Within HSE06, triclinic AlMnO$_{8}$W$_{2}$ (P$\bar{1}$, no. 2) is found to have a calculated band gap of 1.02 eV. trigonal Br$_{6}$CdCeTl (P$\bar{3}$1c, no. 163) was studied in r2SCAN+U, where its shortest Cd–Br distance equals 2.80 Å, its shortest Ce–Br distance equals 2.93 Å and its shortest Tl–Br distance equals 3.33 Å. Ni3InTe2 (I4/mmm) was studied in r²SCAN, where its intensity reflection coefficient at 450 nm equals 53 %, its intensity reflection coefficient at 550 nm equals 55 %, its intensity reflection coefficient at 633 nm equals 54 % and its intensity reflection coefficient at 650 nm equals 54 %. Ti12Sn3Sb (Pmmm) was studied in r²SCAN, where its distance between nearest titanium atoms equals 2.61 Å, its shortest Ti–Sb distance equals 2.94 Å and its shortest Ti–Sn distance equals 2.94 Å. Within r2SCAN+rVV10, monoclinic CrITe$_{2}$ (C2/m, no. 12) is found to have a formation energy per atom of -0.39 eV atom⁻¹. orthorhombic Mo$_{8}$TaTi$_{3}$ (Immm, no. 71) was studied in r²SCAN, where its intensity reflection coefficient at 450 nm equals 60 %, its intensity reflection coefficient at 550 nm equals 58 %, its intensity reflection coefficient at 633 nm equals 60 % and its intensity reflection coefficient at 650 nm equals 60 %. tetragonal Ir$_{3}$La$_{2}$Sn$_{4}$Zn (P$\bar{4}$m2, no. 115) was studied in r²SCAN, where its n(La 5d) per atom summed over filled states equals 2.1, its occupied La 5d band center relative to the Fermi level equals -2.34 eV, its n(La 4f) per atom summed over filled states equals 0.2, its occupied La 4f band center relative to the Fermi level equals -1.60 eV, its n(Ir 5d) per atom summed over filled states equals 8.2 and its occupied Ir 5d band center relative to the Fermi level equals -2.39 eV. C10H8Hg2N6S4 (C2/c) was studied in HSE06, where its calculated minimum direct band gap equals 3.90 eV, its calculated E$_{g}$^SOC equals 3.90 eV and its calculated lowest direct energy gap with spin–orbit effects equals 3.90 eV. CaHf(AsO4)2 (I-4m2) was studied in r²SCAN, where its n(O 2p) per atom summed over filled states equals 5.0 and its centroid of the occupied O 2p PDOS (E$_{VBM}$ = 0) equals -2.14 eV. triclinic Ag$_{2}$Cl$_{8}$PuSr (P$\bar{1}$, no. 2) was studied in r2SCAN+rVV10, where its electron density-of-states effective mass equals 18 m_0, its N$_{c}$ at room temperature equals 2e+21 cm^-3, its energy separation to the next conduction band of the same spin equals 0.10 eV, its hole effective mass m$_{h}$* equals 3.9 m_0, its valence band DOS mass equals 8.0 m_0 and its N$_{V}$ (300 K) equals 5.7e+20 cm^-3. monoclinic potassium phosphinate (C2/c, no. 15) was studied in r2SCAN + SOC, where its spin splitting of the valence band equals 0.00 meV, its linear spin-splitting coefficient for holes equals 0.00 eV Å, its spin-splitting energy ΔE (CB) equals 0.00 meV and its coefficient α of the linear-in-k spin splitting in the conduction band equals 0.00 eV Å. cubic NpO$_{12}$Pa$_{3}$Rb$_{4}$ (Im$\bar{3}$m, no. 229) was studied in r²SCAN, where its magnitude of m$_{s}$(Np) with SOC equals 1.71 Bohr magnetons.